| crystal | space group | case | method | electronic density of states near the Fermi level (within about 0.4 eV) [states/eV per atom] |
|---|---|---|---|---|
| HfNb3CN2 | C2 | Sb substituting for Nb (site 3 of 3), 1 in 15 | r2SCAN | 0.375 |
| Mg2NbRh4In | P4/mmm | Ga substituting for In, 1 in 4 | SG4 | 0.331 |
| LaPdBi2 | C2/m | Sn substituting for Bi (4-fold site), 1 in 16 | BEEF-vdW | 0.557 |
| Mg3TiZn8 | P3m1 | Sn substituting for Mg (next to 4 Mg and 12 Zn), 1 in 9 | r2SCAN | 0.471 |